First-principles data

Mg diffusion within the Σ5 symmetric tilt grain boundary with (210) boundary plane and [001] tilt axis in fcc Al by r²SCAN (remark: this method missed its lab check) → energy of the substitutional Mg above the most stable state of Mg there 0.00 eV, energy of the pair of substitutional Mg and a vacancy on Al sites above the most stable state of Mg there 0.24 eV, energy of the Mg interstitial or interstitialcy above the most stable state of Mg there 0.25 eV
Mg diffusion along the Al(111)/Ti-terminated TiN(111) coincidence interface, 13:12 coincidence cell, rotation angle 16.1°, TiN strained by -1.7% and -1.7% by RPBE (remark: the same calculation in r2SCAN missed its lab check; an idealized interface) → energy of the substitutional Mg above the most stable state of Mg there 0.00 eV, energy of the pair of substitutional Mg and a vacancy on Al sites above the most stable state of Mg there 0.40 eV